| compound | symmetry | case | method | result |
|---|---|---|---|---|
| monoclinic InGa₆P₄Sb₃ | Cm, monoclinic | - | PET-OMat-S (machine-learned potential) | isotropic shear modulus μ (Hill approximation) 33.23 GPa; Hill-averaged Young's modulus 82.94 GPa; Poisson's ratio (Voigt–Reuss–Hill average) 0.248; estimated Vickers hardness (empirical correlation) 5.018 GPa; v_L (polycrystal) 4.539 km/s; transverse wave speed c_T in a polycrystalline solid 2.628 km/s |
| ZrRuFeSn | F-43m | on the lattice of ZrRuFeGe | SevenNet-0 (machine-learned potential) | isotropic shear modulus μ (Hill approximation) 27.27 GPa; Hill-averaged Young's modulus 79.15 GPa; elastic stiffness constant C11 274.7 GPa; elastic stiffness constant C12 267.7 GPa; elastic stiffness constant C44 75.06 GPa; Poisson's ratio (Voigt–Reuss–Hill average) 0.451 |